- (11-20) lonsdaleite Ge surface, H-terminated 10.0 Å slab: LDA (remark: doubtful: it includes the strain energy of another functional's geometry) γ (relative to bulk and molecular H₂) 0.314 J/m^2
- (010) SiGe surface [Amm2], H-terminated 9.9 Å slab: MACE-MPA-0 (machine-learned potential) γ (relative to bulk and molecular H₂) 0.182 J/m^2
- (10-10) 4H-SiC surface [P6₃mc], H-terminated 5.3 Å slab: PBE+D3 (remark: doubtful: it includes the strain energy of another functional's geometry) γ (relative to bulk and molecular H₂) 0.040 J/m^2
- (001) diamond cubic Si surface [Fd-3m], H-terminated 9.5 Å slab: MACE-MPA-0 (machine-learned potential) γ (relative to bulk and molecular H₂) 0.529 J/m^2